According to DD-PBE0 on HSE06 geometries, the phosphorus–fluorine complex (P_{N}–F_{i}) in hexagonal gallium nitride (charge 0, spin 1/2, about Cs symmetry, nucleus: P with 1 F at 2.07 Å and 4 Ga at 2.25 to 2.35 Å, part of the defect and with the most spin) (remark: this charge is never the stable one) has a site spin magnetisation (Voronoi-cell integration) of 0.394 electrons.

At the DD-PBE0 on HSE06 geometries level, a substitutional vanadium atom in diamond cubic silicon (charge 0, spin 1/2, about D2d symmetry, nucleus: Si with 4 Si at 2.35 to 2.36 Å, 5.98 Å from the atom with the most spin, mean of 8 alike) (remark: the ground state is unsure; sensitive to the k-mesh) shows a site spin magnetisation (Voronoi-cell integration) of -0.004 electrons.

According to PBEsol on HSE06 geometries, the boron–boron complex (B_{Si}–B_{Si}) in beta-silicon nitride (charge -1, spin 1/2, about Cs symmetry, nucleus: Si with 4 N at 1.73 to 1.76 Å, 3.28 Å from the atom with the most spin, mean of 4 alike) has a site spin magnetisation (Voronoi-cell integration) of 0.001 electrons.

According to HSE06, Ga on Sn's site in rutile SnO2 (P42/mnm) (charge 0, spin 1/2, about C2v symmetry, nucleus: Sn with 6 O at 2.05 to 2.09 Å, 4.84 Å from the atom with the most spin, mean of 4 alike) has a site spin magnetisation (Voronoi-cell integration) of 0.000 electrons.